First-principles data

C49 Si₂Zr, uniaxial [100] strain of +0.75% by r2SCAN => ΔE vs. the undeformed cell 0.611 meV/atom, applied uniaxial stress (σ > 0 for tension) 1.551 GPa
O₇Sr₂Ta₂ (Cmc2₁), (001) biaxial strain, ε = +2% by PBEsol => ΔE vs. the undeformed cell 9.234 meV/atom, half-trace of the in-plane stress tensor (compression negative) 5.477 GPa
rhombohedral Sb2Te3 (R-3m), +3.6% shear strain between [11-20] and [1-100] by rev-vdW-DF2 => ΔE vs. the undeformed cell 3.603 meV/atom, shear stress τ 0.985 GPa
W2Ir4CuNi (P4/nmm), +3% biaxial strain in the (001) plane, other dimensions held by PET-OMAD-S (machine-learned potential) => ΔE vs. the undeformed cell 46.99 meV/atom, half-trace of the in-plane stress tensor (compression negative) 17.33 GPa
α-Cr, strained +6.75% in shear between [001] and [110] by PET-MAD-S 1.6 (machine-learned potential) => ΔE vs. the undeformed cell 16.17 meV/atom, shear stress τ 6.750 GPa
RuZn₇ (Fm3̄m), ε = +2% along [001], all other strain components zero by PET-MAD-S 1.6 (machine-learned potential) => ΔE vs. the undeformed cell 2.499 meV/atom, applied uniaxial stress (σ > 0 for tension) 2.819 GPa
TlSe-type In₀.₅Ga₀.₅Te, (100) biaxial strain, ε = -3% by SOGGA => ΔE vs. the undeformed cell 12.52 meV/atom, half-trace of the in-plane stress tensor (compression negative) -2.458 GPa
pyrite-type PbO2 (Pa-3), -1% biaxial strain in the (001) plane by WC => ΔE vs. the undeformed cell 1.636 meV/atom, half-trace of the in-plane stress tensor (compression negative) -1.935 GPa
NbMoAl6 (P4/mmm), -3% uniaxial strain along [001] by SevenNet-0 (machine-learned potential) => ΔE vs. the undeformed cell 5.434 meV/atom, applied uniaxial stress (σ > 0 for tension) -4.286 GPa
C₃Sc₄ (I4̄3d), (001) plane strained biaxially by +1.5%, remaining dimensions unchanged by PBEsol => ΔE vs. the undeformed cell 4.952 meV/atom, half-trace of the in-plane stress tensor (compression negative) 4.055 GPa
BaO₉Sr₂Ti₃ (P4/mmm), (100) plane strained biaxially by +1%, remaining dimensions unchanged by rigid-ion Morse (force field) => ΔE vs. the undeformed cell 2.741 meV/atom, half-trace of the in-plane stress tensor (compression negative) 3.471 GPa
ordered Cd₀.₅Zn₀.₅Te (Pna2₁), uniaxial [001] strain of -3.6% by bond-order (force field) => ΔE vs. the undeformed cell 8.511 meV/atom, applied uniaxial stress (σ > 0 for tension) -2.440 GPa
NiCu9 (Cm), -2% uniaxial strain along [001] by MACE-MPA-0 (machine-learned potential) => ΔE vs. the undeformed cell 1.686 meV/atom, applied uniaxial stress (σ > 0 for tension) -2.202 GPa
Al₅As₅B₂P₂ (R3m), (0001) biaxial strain, ε = +3% by MACE-MPA-0 (machine-learned potential) => ΔE vs. the undeformed cell 17.65 meV/atom, half-trace of the in-plane stress tensor (compression negative) 4.644 GPa
Sn3Ge12Pb (P3m1), -0.5% uniaxial strain along [11-20] by PBEsol => ΔE vs. the undeformed cell 0.119 meV/atom, applied uniaxial stress (σ > 0 for tension) -0.320 GPa
Nb₃O₁₀V (P1), (001) biaxial strain, ε = -1.6% by PBEsol => ΔE vs. the undeformed cell 4.364 meV/atom, half-trace of the in-plane stress tensor (compression negative) -3.607 GPa
MoSi₄Ti₃ (Pmmm), (001) biaxial strain, ε = -3% by PET-MAD-S 1.6 (machine-learned potential) => ΔE vs. the undeformed cell 15.19 meV/atom, half-trace of the in-plane stress tensor (compression negative) -5.676 GPa
C₈MoNb₄Si₃ (P3m1), (0001) biaxial strain, ε = +1.6% by PBEsol => ΔE vs. the undeformed cell 6.624 meV/atom, half-trace of the in-plane stress tensor (compression negative) 5.471 GPa
Pb3SnSe3Te (Amm2), -3% biaxial strain in the (001) plane by WC => ΔE vs. the undeformed cell 18.13 meV/atom, half-trace of the in-plane stress tensor (compression negative) -3.349 GPa